reaction Ru(EtCp)2* → Ru(EtCp)* + (EtCp)* on Ru(10-15) precovered with 1.2 (EtCp) per nm², slab cell with a surface area of 1.69 nm²; rev-vdW-DF2 (remark: this method missed its lab check on clean surfaces' barriers; an adsorbate's ring lies on the surface, and has nearly left its metal; an adsorbed state may be short-lived; the barrier may be far too high, as the path may not begin at the reactant's lowest pose); barrier height from the adsorbed reactant to the transition state 0.38 eV
reaction Ir(C2H4)2(Cp)* → Ir(C2H4)(Cp)* + C2H4* on Ir(211) precovered with 5.5 H per nm², slab cell with a surface area of 1.82 nm²; RPBE//rev-vdW-DF2 (remark: an adsorbate's ring lies on the surface, and has nearly left its metal); barrier height from the adsorbed reactant to the transition state 0.36 eV
reaction Rh(acac)(CO)2* → Rh(CO)2* + acac* on Rh(211) precovered with 1.7 acac per nm², 1.78 nm² cell, acac: acetylacetonate; optB88-vdW//rev-vdW-DF2 (remark: the same calculation in rev-vdW-DF2 missed its lab check on clean surfaces' barriers); barrier height from the adsorbed reactant to the transition state 0.67 eV